First-principles data

Crystal, Space group, Theory, N(E) within ~0.2 eV of EF [states/eV per atom], Spin polarization ratio near the Fermi energy [%], max. atomic spin moment ms [Bohr magnetons]
tetragonal Au₃Ti₂Mg, P4/mmm, r2SCAN+rVV10, 0.638, 21.93, 0.887